Crystal & Symmetry & System & Method & N(E) within ~0.2 eV of E$_F$ [states/eV per atom] \\
\hline
(100) tetragonal PdPtGe surface & #119 & 6.0 Å thick & r2SCAN+SOC & 0.290 \\